Computed values

compound, system, method, remark, mean length of the stretching bonds [Å]
low-cristobalite SiO2(101) (single-silanol coverage: 4.9 nm⁻²), "band of the Si-O stretch of O bonded to Si and Zr (mixed with the Zr-O stretch of O bonded to Si and Zr; one mode per cell) at the reacting site after the step O-SiMe3* + ZrCl4 → O-ZrCl3* + SiMe3Cl (earlier: SiMe3(NMe2) binds at O-H and loses NMe2 as HNMe2), 1.6 nm² cell", rev-vdW-DF2, the product may have lower forms, 1.635